Simulation summary

the gas-phase dissociative ionization e⁻ + TiCl(OH) → TiCl⁺ + OH + 2 e⁻ was studied in ωB97M-V//ωB97X-D3(BJ) (remark: not checked against measurements), where its E_th (thermochemical, 0 K) equals 12.15 eV.
Within B2GP-PLYP-D3(BJ)//ωB97X-D3(BJ), the gas-phase ion-pair formation e⁻ + AsMe2(SMe) → AsMe2⁺ + SMe⁻ + e⁻ (remark: not checked against measurements) is found to have an E_th (thermochemical, 0 K) of 8.69 eV.
the gas-phase dissociative electron attachment e⁻ + Se(OH)(OiPr) → Se(OiPr)⁻ + OH was studied in PBE0-D3(BJ)//ωB97X-D3(BJ) (remark: not checked against measurements), where its E_th (thermochemical, 0 K) equals 1.03 eV.
Within r²SCAN-D4//ωB97X-D3(BJ), the gas-phase dissociative ionization e⁻ + BMe2(PH3) → BMe2⁺ + PH3 + 2 e⁻ (remark: not checked against measurements) is found to have an E_th (thermochemical, 0 K) of 7.12 eV.
Within r²SCAN-D4//ωB97X-D3(BJ), gas-phase SH⁺ formation via e⁻ + Te(SH)₂ → Te(SH) + SH⁺ + 2e⁻ (remark: not checked against measurements) is found to have an E_th (thermochemical, 0 K) of 12.51 eV.
Within r²SCAN-D4//ωB97X-D3(BJ), the gas-phase ion-pair formation e⁻ + SiCl2(OEt) → SiCl2⁻ + OEt⁺ (rearranged) + e⁻ (remark: not checked against measurements) is found to have an E_th (thermochemical, 0 K) of 8.20 eV.
H⁺ fragment ion production via e⁻ + CoHF → CoF + H⁺ + 2e⁻ in the gas phase was studied in CCSD(T)//ωB97X-D3(BJ) (remark: not checked against measurements; a ground state's spin is unsure), where its E_th (thermochemical, 0 K) equals 16.66 eV.
the gas-phase ion-pair formation e⁻ + SnMe3(NEt2) → SnMe2(NEt2)⁺ + CH3⁻ + e⁻ was studied in r²SCAN-D4//ωB97X-D3(BJ) (remark: not checked against measurements), where its E_th (thermochemical, 0 K) equals 8.60 eV.